Within PET-OMAD-S (machine-learned potential), a (010)-oriented V₂HfTa₂C₅ surface (Immm) (4.4 Å thick) is found to have a surface energy σ of 1.64 J m-2.
Within PBEsol, a (010)-oriented ZrTiSi₂ surface (Pmc2₁) (10.3 Å thick) is found to have a surface energy σ of 2.53 J m-2.
The (100) surface of MnP-type IrSi (Pnma) (8.3 Å film) was studied in PBE (remark: doubtful: it includes the strain energy of another functional's geometry), where its surface energy σ equals 2.57 J m-2.
a (101̄0)-oriented Cu₂Al₃ surface (P3̄m1) (14.4 Å thick) was studied in EAM (force field), where its surface energy σ equals 1.33 J m-2.
a (010)-oriented MgAl₅ surface (C2/m) (5.8 Å thick) was studied in MEAM (force field), where its surface energy σ equals 0.83 J m-2.
The (100) surface of Hf4CN (Cmmm) (15.2 Å film) was studied in PBE, where its surface energy σ equals 2.35 J m-2.
The (110) surface of RhPt (P4/mmm) (9.6 Å film) was studied in PBE (remark: doubtful: it includes the strain energy of another functional's geometry), where its surface energy σ equals 2.12 J m-2.
a (112̄0)-oriented Zn₂SSe surface (R3m) (4.0 Å thick) was studied in PBE, where its surface energy σ equals 0.26 J m-2.
a (110)-oriented CdO surface (F4̄3m) (9.1 Å thick) was studied in r2SCAN+D4 (remark: doubtful: it includes the strain energy of another functional's geometry), where its surface energy σ equals 0.99 J m-2. Experimentally, CdO (Fm-3m) has a mean surface energy of 0.5 J/m² (rough surface enthalpy from heat of dissolution of powder, heat of solution calorimetry).
Within SCAN, the (11-20) surface of Al2GaP2As (P3m1) (5.9 Å film) (remark: doubtful: it includes the strain energy of another functional's geometry) is found to have a surface energy σ of 1.00 J m-2.
a (010)-oriented Sc₃In₂GaN₆ surface (C2/m) (4.8 Å thick) was studied in r²SCAN, where its surface energy σ equals 2.36 J m-2.
a (100)-oriented MoGeSi surface (Pmn2₁) (8.4 Å thick) was studied in MACE-MPA-0 (machine-learned potential), where its surface energy σ equals 2.09 J m-2.
Within MACE-MPA-0 (machine-learned potential), a (110)-oriented GaP surface (9.7 Å thick) is found to have a surface energy σ of 0.75 J m-2. Experimentally, the (110) surface of GaP (F-43m) has a surface energy of 1.9 J/m² (zinc-blende, (110) face).
a (112̄0)-oriented RhCu surface (P6̄m2) (5.3 Å thick) was studied in PBE, where its surface energy σ equals 1.96 J m-2.
Within Tersoff (force field), a (101̄0)-oriented GaN surface (5.6 Å thick) is found to have a surface energy σ of 1.88 J m-2.
Within LDA, a (110)-oriented half-Heusler ScAuSn surface (9.2 Å thick) (remark: doubtful: it includes the strain energy of another functional's geometry) is found to have a surface energy σ of 1.67 J m-2.